First-principles data

Within AM05, Zr2TaRu6In3 [Cmmm, #65] (remark: doubtful: it includes the strain energy of another functional's geometry) is found to have an excess enthalpy over a mechanical mixture of P4/mmm TaRu2In and P4/mmm ZrRu2In of -13.80 meV atom⁻¹.